Task: estimate the ωB97M-V/C-PCM//B3LYP-D4 result for the aqueous oxidation of the Si-Si bond of Si(SiH3)(OH)2-SiH3 (a cluster model of silicon) by H2O2 with H3O⁺ (3 further explicit waters, etchant at 1 mol/L, its parts already together, multistep oxidation) (remark: this method missed its lab check).
Answer: complexation free energy at 25 °C (reactant complex minus separated reactants) 5.9 kJ/mol, Gibbs energy of the addition intermediate at 25 °C measured from the isolated reactants 51.5 kJ/mol, TS2 free energy at 25 °C referenced to infinitely separated reactants (Si-O bond making, Si-Si and O-O bond breaking, 3 H transfers) 89.6 kJ/mol and free energy of the product complex with respect to the isolated reactants at 25 °C -552.7 kJ/mol

Q: What does LAK ΔSCF on r2SCAN geometries give for an O atom (bonded to 2 Zr at 2.02 to 2.04 Å and 1 W at 2.17 Å; 2.7 Å from the defect's centre; 2.1 Å into the orthorhombic Hf0.5Zr0.5O2 from the electrode's outer plane that the polarization points towards) at Cl on O's site (1.5 Å into the orthorhombic Hf0.5Zr0.5O2 from the electrode's outer plane that the polarization points towards) in a stack of orthorhombic Hf₀.₅Zr₀.₅O₂ film between (001)-oriented tungsten electrodes, with 6.0 extra oxygen atoms per square nanometer (remark: atoms' shifts narrowly missed their lab check; one small model of the interface; the stack has a lower, rebuilt form; includes a wider rearrangement of the stack; the shift's zero is unsure by a few tenths of an eV)?
A: The core-level O 1s binding-energy shift (relative to the mean line 3 to 5.5 Å from the metal in the orthorhombic Hf0.5Zr0.5O2 without the defect) is -0.33 eV.

Q: What does a collision-limit estimate on ωB97M-V//PBE0-D3(BJ) give for the gas-phase reaction W(SiMe3)F5 → WF5 + SiMe3 (remark: not checked against measurements)?
A: The log10 of an upper bound on the high-pressure rate constant in s⁻¹ at 200 °C is -1.0, the log10 of an upper bound on the high-pressure rate constant in s⁻¹ at 300 °C is 2.7 and the log10 of an upper bound on the high-pressure rate constant in s⁻¹ at 400 °C is 5.2.

Q: What does a collision-limit estimate on ωB97M(2)//PBE0-D3(BJ) with Lindemann falloff give for the gas-phase reaction Al(N(CH3)2)2(acac) → Al(N(CH3)2)(acac) + N(CH3)2 (acac: acetylacetonate) (remark: not checked against measurements)?
A: The log10 of an upper bound on the rate constant in s⁻¹ at 300 °C, in 100 Pa of N₂ is -14.1.

Q: What does transition-state theory on optB88-vdW//r2SCAN+rVV10 give for the reaction ethanedithiol → C2H5S2* + H* (by S-H scission, opening one of the surface's Si-O bonds; ethanedithiol = 1,2-ethanedithiol) on amorphous SiO₂ with 4.1×10¹⁴ OH/cm² (1.45 nm² cell, gas at 10 Pa) (remark: r2SCAN+rVV10 missed its lab check on sticking probabilities; one patch of a glass that a learned potential made; the product can fall back, so it assumes a further step that takes 1 s; the slab has a lower form)?
A: The log10 of the site-normalised net rate (s⁻¹) at 150 °C, parallel reactions not considered is -9.0, the log10 of the site-normalised net rate (s⁻¹) at 250 °C, parallel reactions not considered is -9.8, the log10 of the site-normalised net rate (s⁻¹) at 350 °C, parallel reactions not considered is -10.4 and the log10 of the site-normalised net rate (s⁻¹) at 450 °C, parallel reactions not considered is -10.8.

Q: What does HSE give for wurtzite GaN with Sr on 25% of the cation sites and Ge on 25% of the cation sites (stress-free, one quasi-random Ga24Sr12Ge12N48 cell) (remark: not checked against measurements)?
A: The thickness coupling coefficient kt² is 2.4 %.

Task: estimate the DFT-LDA result for monoclinic (P21/c) HfO2 with Sr on 3.12% of the cation sites and compensating vacancies on 1.56% of the O sites (clamped to the polar phase's (001) plane at -2% biaxial strain, in its own lowest orientation, one quasi-random Hf31SrO63 cell) (remark: not checked against measurements).
Answer: short lattice constant of the pseudocubic cell 4.882 Å, b_pc (a_pc ≤ b_pc ≤ c_pc) 5.089 Å and longest pseudocubic lattice constant 5.303 Å

Q: What does r2SCAN+rVV10//rev-vdW-DF2 give for AlClI on Al/Sc-terminated Al₃Sc(111) (remark: the same calculation in rev-vdW-DF2 missed its lab check)?
A: The ΔE_f [Al(s), HCl(g), HI(g), H₂(g) reference] is -3.44 eV.

Q: What does RPBE on rescaled r2SCAN geometries give for an added nitrogen atom in amorphous Ta₄N₅ (in one cell, at the highest saddle of the easiest endless path, with nearby atoms Ta 1.87, Ta 1.93, Ta 2.06 Å away, without zero-point energy) (remark: not checked against measurements; an unconverged hop may be higher; exchange with the host's own atoms wasn't searched, and may be easier; for H in metallic glasses such barriers are mostly above the measured ones; a learned potential made the glass)?
A: The activation energy for permeation per atom relative to N₂ gas is 2.20 eV.

Task: estimate the ωB97M-V//r2SCAN+rVV10 result for HfCl4 adsorbed on bare β-Si3N4(10-10) (coverage 0.76 per nm², reacted: split into HfCl2 (on N and Si) and 2 × Cl (on Si), 2 Hf-Cl bonds opened) (remark: not checked against measurements; other products may be lower).
Answer: reactive adsorption energy from the gas (negative if exothermic) -6.55 eV

Task: estimate the RPBE//rev-vdW-DF2 result for the reaction Rh(MeCp)* → Rh(cyclo[C(CH2)CHCHCHCH])* + H* on Rh(111).
Answer: activation barrier relative to the adsorbed reactant 1.20 eV

Task: estimate the r2SCAN+rVV10 result for the band of the scissor of NH2 bonded to Hf and Si (one mode per cell) at the reacting site after the step N-H* + HfCl4 → N-HfCl3* + HCl on fully passivated Si(100)-2×1 with one NH₂ on each dimer atom along one side of the row and one H on each along the other (1.2 nm² cell) (remark: not checked against measurements; this method's intensities are noisy on Si and Ge, and weak ones by twofold or more; the product may have lower forms).
Answer: absolute IR intensity A per cell (E-field perpendicular to the surface) 1.8 km/mol

Q: What does r2SCAN+rVV10 give for a zb-Al₀.₇₅Sc₀.₂₅N supercell whose cation sublattice is 2.08% zinc and whose anion sublattice is 2.08% oxygen (stress-free, one quasi-random Al35Sc12ZnN47O cell) (remark: not checked against measurements)?
A: The lattice constant a is 4.492 Å.

Task: estimate the r²SCAN result for a Ga atom (neighbours O at 1.87, 1.88 and 1.97 Å; nearest metal Zn at 3.06 Å; 1.84 Å from the defect) with the most spin in its sphere at an O vacancy (charge +1; the missing O was bonded to 1 In, 1 Ga and 2 Zn; nearest metals Ga at 1.8 Å, Zn at 1.9 Å, In at 2.5 Å, Zn at 2.8 Å and Ga at 3.6 Å) in InGaZnO₄ quenched into the amorphous state at 3 K ps⁻¹ (remark: a learned potential made the glass; it may ionize in a larger cell; this form is never the stable one in HSE06).
Answer: s-projected atomic spin population (PAW sphere) 0.123 electrons, atomic p spin population (PAW sphere) 0.084 electrons and on-site d spin population (PAW sphere) 0.007 electrons

Q: What does HSE06 on r2SCAN geometries give for an In atom (bonded to 4 O; to 5 O without the defect; 3.38 Å from the defect) at an O vacancy (charge +2; the missing O was bonded to 4 In; nearest metals In at 2.2 Å, In at 2.2 Å, In at 2.7 Å, In at 3.4 Å and In at 3.7 Å) in amorphous In-Ga-Zn-O (In:Ga:Zn = 4:1:1) (remark: such values missed their lab check, which had only other elements; a learned potential made the glass; includes a lasting rearrangement of the glass; the sign means little, as η is near 1)?
A: The nuclear quadrupole interaction constant C_Q(¹¹⁵In) is -255 MHz.

Task: estimate the optB88-vdW//rev-vdW-DF2 result for AlClF on Al/Ni-terminated NiAl(110) (remark: the same calculation in rev-vdW-DF2 missed its lab check).
Answer: ΔE_f [Al(s), HCl(g), HF(g), H₂(g) reference] -3.96 eV